(110)-oriented Co₃Pd₂ surface [No. 139], film thickness 3.7 Å / DFT (PBEsol) / mean nearest-neighbour (NN) spacing 2.355 Å / geometric slab thickness excluding atomic radii 1.995 Å / shortest interatomic distance 2.238 Å
(112̄0)-oriented NbSiC₂ surface [No. 156], film thickness 6.4 Å / DFT (PBE) / mean nearest-neighbour (NN) spacing 1.902 Å / geometric slab thickness excluding atomic radii 5.058 Å / shortest interatomic distance 1.774 Å
(112̄0)-oriented Co₃Ge₂ surface [No. 187], film thickness 5.8 Å / DFT (PBEsol) / mean nearest-neighbour (NN) spacing 2.348 Å / geometric slab thickness excluding atomic radii 4.237 Å / shortest interatomic distance 2.266 Å
(010)-oriented Sr₄In₂PN surface [No. 38], film thickness 5.9 Å / DFT (PBE) / mean nearest-neighbour (NN) spacing 2.769 Å / geometric slab thickness excluding atomic radii 4.491 Å / shortest interatomic distance 2.382 Å
(111)-oriented cubic Sc₃In surface, film thickness 10.3 Å / DFT (PBEsol) / mean nearest-neighbour (NN) spacing 3.116 Å / geometric slab thickness excluding atomic radii 7.792 Å / shortest interatomic distance 3.102 Å
(101̄0)-oriented anti-NiAs-type NbN surface, film thickness 5.1 Å / DFT (PBEsol) / mean nearest-neighbour (NN) spacing 2.117 Å / geometric slab thickness excluding atomic radii 3.785 Å / shortest interatomic distance 2.102 Å
(112̄0)-oriented GaBNP surface [No. 160], film thickness 4.8 Å / DFT (PBE) / mean nearest-neighbour (NN) spacing 1.702 Å / geometric slab thickness excluding atomic radii 3.666 Å / shortest interatomic distance 1.412 Å
(100)-oriented NaMnP surface [No. 129], film thickness 5.6 Å / DFT (PBEsol) / mean nearest-neighbour (NN) spacing 2.485 Å / geometric slab thickness excluding atomic radii 4.122 Å / shortest interatomic distance 2.227 Å
(110)-oriented GaSb surface, film thickness 8.6 Å / DFT (PBEsol) / mean nearest-neighbour (NN) spacing 2.639 Å / geometric slab thickness excluding atomic radii 7.083 Å / shortest interatomic distance 2.627 Å
hexagonal Rb3Sb [P63/mmc], (0001) surface, 16.7 Å film / DFT (PBEsol) / mean nearest-neighbour (NN) spacing 3.671 Å / geometric slab thickness excluding atomic radii 14.83 Å / shortest interatomic distance 3.629 Å
Sb₂S₃ [No. 164], isolated sheet, N = 2 layers / PBE+D3(BJ) / mean nearest-neighbour (NN) spacing 2.705 Å / thickness between the outermost atoms 15.80 Å / average layer-to-layer distance 9.302 Å
cubic SbNa3 [Fm-3m], (110) surface, 8.0 Å film / r2SCAN meta-GGA / mean nearest-neighbour (NN) spacing 3.081 Å / geometric slab thickness excluding atomic radii 5.778 Å / shortest interatomic distance 3.010 Å
(001)-oriented TiGeSi surface [No. 13], film thickness 9.1 Å / DFT (PBE) / mean nearest-neighbour (NN) spacing 2.547 Å / geometric slab thickness excluding atomic radii 8.289 Å / shortest interatomic distance 2.458 Å
(100)-oriented TiNbO₄ surface [No. 119], film thickness 7.8 Å / DFT (PBEsol) / mean nearest-neighbour (NN) spacing 1.878 Å / geometric slab thickness excluding atomic radii 6.207 Å / shortest interatomic distance 1.782 Å
SnSb₂Te₄ [No. 166], isolated sheet, N = 2 layers / rev-vdW-DF2 / mean nearest-neighbour (NN) spacing 3.078 Å / thickness between the outermost atoms 25.01 Å / average layer-to-layer distance 13.88 Å
(010)-oriented Ba₂CuO₃ surface [No. 71], film thickness 4.1 Å / DFT (PBEsol) / mean nearest-neighbour (NN) spacing 2.108 Å / geometric slab thickness excluding atomic radii 3.058 Å / shortest interatomic distance 1.860 Å
ordered Cd₀.₅Zn₀.₅O, film, in (112̄0) orientation,, slab thickness of about 8 Å, indexed in the ordered cell, Cd atoms nearest the surface replaced with Sn / DFT (PBEsol) / mean nearest-neighbour (NN) spacing 1.986 Å / thickness between the outermost atoms 7.441 Å / minimum distance d_min from a substitution site to any atom in the rest of the slab 2.076 Å
(100)-oriented LaCu₂Si₂ surface [No. 139], film thickness 8.2 Å / DFT (PBEsol) / mean nearest-neighbour (NN) spacing 2.503 Å / geometric slab thickness excluding atomic radii 6.332 Å / shortest interatomic distance 2.331 Å
(110)-oriented ordered Ge₀.₅Si₀.₅O₂ surface [No. 20], film thickness 5.1 Å / DFT (PBE) / mean nearest-neighbour (NN) spacing 1.669 Å / geometric slab thickness excluding atomic radii 2.394 Å / shortest interatomic distance 1.634 Å
(010)-oriented ordered W₀.₅Mo₀.₅Si₂ surface [No. 65], film thickness 7.8 Å / DFT (PBEsol) / mean nearest-neighbour (NN) spacing 2.528 Å / geometric slab thickness excluding atomic radii 6.318 Å / shortest interatomic distance 2.512 Å
CSi3 [R3m], (11-20) surface, 8.3 Å film / DFT (PBEsol) / mean nearest-neighbour (NN) spacing 1.999 Å / geometric slab thickness excluding atomic radii 8.018 Å / shortest interatomic distance 1.828 Å
baddeleyite (ZrO₂), (010) face, film thickness 7.9 Å / DFT (PBE) / mean nearest-neighbour (NN) spacing 2.026 Å / geometric slab thickness excluding atomic radii 6.836 Å / shortest interatomic distance 1.931 Å
rhombohedral As, isolated sheet, N = 2 layers / rev-vdW-DF2 / mean nearest-neighbour (NN) spacing 2.527 Å / thickness between the outermost atoms 5.124 Å / average layer-to-layer distance 3.761 Å
γ-SnF2 [P41212], (001) surface, 6.2 Å film / DFT (PBEsol) / mean nearest-neighbour (NN) spacing 2.129 Å / geometric slab thickness excluding atomic radii 4.311 Å / shortest interatomic distance 2.060 Å
TiIrSi2 [Pmc21], (010) surface, 9.3 Å film / DFT (PBEsol) / mean nearest-neighbour (NN) spacing 2.385 Å / geometric slab thickness excluding atomic radii 8.744 Å / shortest interatomic distance 2.297 Å
PdGe, (001) film, about 10 Å thick, with Al for the outermost Ge / DFT (PBE) / mean nearest-neighbour (NN) spacing 2.498 Å / thickness between the outermost atoms 7.838 Å / minimum distance d_min from a substitution site to any atom in the rest of the slab 2.460 Å
(100)-oriented CsCNS surface [No. 62], film thickness 12.3 Å / r2SCAN meta-GGA / mean nearest-neighbour (NN) spacing 1.791 Å / geometric slab thickness excluding atomic radii 11.66 Å / shortest interatomic distance 1.184 Å
YAlO₃, film, in (112̄0) orientation,, ~11 Å thick, outermost O replaced by S / DFT (PBE) / mean nearest-neighbour (NN) spacing 1.996 Å / thickness between the outermost atoms 11.23 Å / minimum distance d_min from a substitution site to any atom in the rest of the slab 2.305 Å
(100)-oriented ordered W₀.₅Mo₀.₅GeSi surface [No. 12], film thickness 12.1 Å / DFT (PBE) / mean nearest-neighbour (NN) spacing 2.617 Å / geometric slab thickness excluding atomic radii 10.99 Å / shortest interatomic distance 2.531 Å
CuTe2I [P21/c], (110) surface, 8.0 Å film / DFT (PBEsol) / mean nearest-neighbour (NN) spacing 2.519 Å / geometric slab thickness excluding atomic radii 8.039 Å / shortest interatomic distance 2.465 Å
(112̄0)-oriented TiMoN surface [No. 156], film thickness 4.5 Å / DFT (PBEsol) / mean nearest-neighbour (NN) spacing 1.971 Å / geometric slab thickness excluding atomic radii 2.937 Å / shortest interatomic distance 1.896 Å
(010)-oriented monoclinic HfO₂ surface [No. 14], film thickness 7.7 Å / r2SCAN meta-GGA / mean nearest-neighbour (NN) spacing 2.002 Å / geometric slab thickness excluding atomic radii 6.717 Å / shortest interatomic distance 1.907 Å